DFT results

Task: estimate the GGA-PBEsol result for N26Sc20Zr7 in R3m (wavelength: 555, thickness: 200).
Answer: least plasma energy over polarisations 3.86 eV, ratio of the second-greatest to the greatest of the three principal plasma energies 0.97, width of the clear window above the lowest plasmon 0.00 eV, reflectance at 555 nm 14 %, plasmonic quality −ε1/ε2 at 555 nm 0.00 and lightness L* 44

Task: estimate the r²SCAN+rVV10 result for Cd8SbAsP2I4 in P1.
Answer: net magnetic moment 0.0 μB per atom